Calculated properties

[PBEsol] TaNaF6 in P42/mcm: cell volume per atom = 14.1 A^3/atom
[r2SCANh+SOC] Zn2SSe in R3m: theoretical bandgap energy = 2.55 eV
[PBEsol] AlHBr in Immm, on the lattice of TlHBr (remark: doubtful): average distance from the Al site to its 9 nearest neighbors = 3.339 Å
[PBEsol0] CdMgO2 in R3m, at 8 GPa: theoretical bandgap energy = 2.85 eV
[optB88-vdW] Cu2TlInSe4 in I-4: theoretical bandgap energy = 0.00 eV
[r2SCAN] BaPdS2O6 in C2/c: average distance from the S site to its 3 nearest neighbors = 1.550 Å
[PBEsol] SrSn in Cmcm: electron-phonon coupling parameter = 0.255, 300 K electron mean free path = 8.643 nm
[B3PW91] Ga4PAsSb2 in Pmm2, -1.5% uniaxial strain along [010]: theoretical bandgap energy = 0.99 eV